Simulation summary

We ran DFT-r2SCAN on Ir2PtMn in Pmmm and found that its volume is 14 Å³ per atom.
When C4N5Te3 in P-1 (at 4.5 GPa) is calculated with r2SCAN+rVV10, the volume is 14 Å³ per atom.
We ran r2SCAN+rVV10 on PtTiMoS6 in P3m1 (on the lattice of PtSnMoS6) and found that its density of states N(E) averaged over approximately EF ± 0.2 eV is 0.227 states/eV per atom.
We ran DFT-HSE06 on D0a NbNi3 (-2% uniaxial strain along [100]) and found that its calculated energy band gap is 0.0 eV.
We ran DFT-HSE06 on Pd2CuSn in P4/mmm and found that its volume is 15 Å³ per atom.
When ordered SrSi0.5Ge0.5H6 in R-3m (+1.2% biaxial strain in the (0001) plane) is calculated with DFT-r2SCAN, the energy relative to the unstrained structure is 0.610 meV/atom and the average in-plane normal stress (+ tensile, − compressive) is 1.103 GPa.
When NbCoNiAl in F-43m (-1.5% biaxial strain in the (001) plane) is calculated with SevenNet-l3i5 (machine-learned potential), the volume is 13 Å³ per atom.
When HfSTe in P2/m is calculated with r2SCAN+rVV10, the formation energy is -1.4 eV/atom.
We ran LAK on Fe4CoSn2 in R-3m and found that its magnetic moment is 1.7 μ_B/atom.
We ran DFT-PBEsol on NiHg3 in Pm-3m and found that its volume is 18 Å³ per atom.
We ran r2SCAN+D3(BJ) on CdSnO2 in Pmm2 and found that its reciprocal of the direction-averaged inverse hole effective mass is 0.312 m_0.
We ran DFT-HSE06 on Co4AgAl5 in P4/mmm (remark: doubtful) and found that its volume is 13 Å³ per atom.
We ran DFT-r2SCAN on BaFeSbO6 in P312 (spins ferromagnetic) and found that its formation energy is -1.9 eV/atom.
We ran DD-RSH-CAM on C10H10Cl2HgN6O2 in P-1 (at 1 GPa) and found that its calculated energy band gap is 5.5 eV.
We ran DFT-PBEsol on ZrMoWO8 in Cm (at 3 GPa) and found that its ρ_calc is 5.627 g cm⁻³, its average distance from each atom to its closest neighbor is 1.799 Å, its minimum first-shell distance around Zr is 2.043 Å, its d_max from Zr to its first coordination shell is 2.105 Å and its volume change is -19.01 %.
We ran DFT-r2SCAN on ZrPtAl in P-62m (remark: doubtful: the average over energy may be far from the value at the Fermi level itself, and can even change the other way) and found that its density of states N(E) averaged over approximately EF ± 0.2 eV is 0.603 states/eV per atom.
We ran DFT-PBEsol on SbScO3 in R3m and found that its bulk elastic modulus is 86 GPa.
When ordered Sb1.5P1.5AsAl in R3m is calculated with DFT-r2SCAN, the formation energy is -0.1 eV/atom.
When Gd4PtHg2Ga in Pmmm is calculated with DFT-PBEsol, the magnetic moment is 3.6 μ_B/atom.
We ran DFT (LDA) on Li3PrBi2 in P-3m1 and found that its density of states N(E) averaged over approximately EF ± 0.2 eV is 2.785 states/eV per atom, its spin polarization near the Fermi level is 95.00 % and its max. atomic spin moment ms is 2.480 μ_B.
We ran DD-r2SCANH on SnCl3Br in Pmn21 (at 2 GPa) and found that its calculated lowest direct bandgap is 5.675 eV.
When Ni2Ag2In5Bi in P3m1 (-1.5% biaxial strain in the (0001) plane) is calculated with DFT-PBEsol, the volume is 20 Å³ per atom.
When Li2SrGeSe4 in I-42m (at 0.5 GPa) is calculated with DFT-PBEsol, the volume is 23 Å³ per atom.
We ran DFT (LDA) on Lu3PtAu2 in P4/mmm and found that its wavenumber of the lowest-lying optical phonon at the Brillouin zone centre (negative if imaginary) is 50.96 cm^-1.
When Sr5Bi2OTe in P4/mmm (at 1.5 GPa) is calculated with DFT-r2SCAN, the volume change is -3.497 %.
When Zr2Au4Ag3 in C2/m is calculated with PET-MAD-S 1.6 (machine-learned potential) (remark: without LO-TO splitting), the top zone-centre optical mode is 171 cm^-1.
We ran LDA (VWN) on CoNi2Ga in P4/mmm (-3% biaxial strain in the (001) plane) and found that its magnetic moment is 0.4 μ_B/atom.
We ran DFT-HSE06 on ordered Zn0.5Hg0.5S0.5Se0.5 in P3m1 (-4.5% biaxial strain in the (10-10) plane) and found that its calculated energy band gap is 1.2 eV.
We ran DFT-r2SCAN on Al3Ga3S6TeSe2 in Cm (+2% biaxial strain in the (001) plane) (remark: doubtful) and found that its CBM effective mass is 0.29 m_0.
When LaSnO2Br in I4mm is calculated with revTPSS, the CBM effective mass is 0.46 m_0.
We ran DFT-r2SCAN on HfV3O8 in C2/m and found that its magnetic moment is 0.2 μ_B/atom.
When SeOH2 in Pca21 is calculated with r2SCAN+D3(BJ), the calculated energy band gap is 2.4 eV.